{"formula": "MFM capacitor at 0 V (ferroelectric: tetragonal P4mm PbTiO3 (001), both electrodes: Pt (001))", "case": "17 cation planes thick, ending in PbO, fcc Pt strained to fit the film, abrupt single-domain model, with Ba in place of all the outermost cations at its top interface, polarized toward the top interface", "xc": "r2SCAN+rVV10", "remark": "not checked against measurements", "out-of-plane strain at the film centre with respect to bulk constrained to the same in-plane lattice [%]": -2.2, "mean out-of-plane polar cation–anion off-centring in the bulk material [Å]": 0.41}
{"formula": "short-circuited VN(001)/PbZr0.5Ti0.5O3(001)/VN(001) heterostructure with PbZr0.5Ti0.5O3 in the tetragonal P4mm phase", "case": "17 cation planes thick, ending in (Zr,Ti)O2, ordered alloy, rock-salt VN strained to fit the film, abrupt single-domain model", "xc": "r2SCAN+rVV10", "remark": "not checked against measurements", "out-of-plane strain at the film centre with respect to bulk constrained to the same in-plane lattice [%]": -0.4, "mean out-of-plane polar cation–anion off-centring in the bulk material [Å]": 0.42}
{"formula": "short-circuited Zr/wz-Al0.75Y0.25N/Zr heterostructure with all layers (0001)-oriented", "case": "8 cation planes thick, ordered alloy with zigzag chains of the rarer cation, hcp Zr strained to fit the film, single domain", "xc": "r2SCAN+rVV10", "remark": "not checked against measurements; an interface reacted", "out-of-plane strain at the film centre with respect to bulk constrained to the same in-plane lattice [%]": 0.3}
{"formula": "a shorted capacitor of wurtzite ZnO (0001) between W-ended WN(0001) electrodes", "case": "8 cation planes thick, NiAs-type WN strained to fit the film, single domain", "xc": "r2SCAN+rVV10", "remark": "not checked against measurements; an interface reacted", "out-of-plane strain at the film centre with respect to bulk constrained to the same in-plane lattice [%]": -0.4}
{"formula": "shorted metal-ferroelectric-metal structure of Pca2_1 ZrO2(001) with Ti-terminated TiN(111) as top and bottom electrodes", "case": "8 cation planes thick, rock-salt TiN strained to fit the film, abrupt single-domain model, polarization counted from cubic fluorite, with 1/2 N added for each outermost cation at its top interface, polarized away from the top interface", "xc": "r2SCAN+rVV10", "remark": "not checked against measurements", "out-of-plane strain at the film centre with respect to bulk constrained to the same in-plane lattice [%]": 0.2, "mean out-of-plane polar cation–anion off-centring in the bulk material [Å]": 0.29}
{"formula": "a shorted capacitor of tetragonal (P4mm) PbTiO3 (001) between Cr(001) electrodes", "case": "16 cation planes thick, ending in TiO2 below and PbO above, bcc Cr strained to fit the film, abrupt single-domain model, polarized away from the top interface", "xc": "r2SCAN+rVV10", "remark": "not checked against measurements", "out-of-plane strain at the film centre with respect to bulk constrained to the same in-plane lattice [%]": -0.5, "mean out-of-plane polar cation–anion off-centring in the bulk material [Å]": 0.41}